DFT (r2SCAN) gives In1 P1 [F4̄3m] (fully relaxed (001)[110] shear deformation) a d(In–P) of the most stretched bond at shear strain γ = 0% of 2.558 Å, a d(In–P) of the most stretched bond at shear strain γ = 1.4% of 2.563 Å, a d(In–P) of the most stretched bond at shear strain γ = 3.5% of 2.572 Å, a d(In–P) of the most stretched bond at shear strain γ = 7% of 2.589 Å, a d(In–P) of the most stretched bond at shear strain γ = 10.5% of 2.607 Å and a d(In–P) of the most stretched bond at shear strain γ = 14% of 2.627 Å.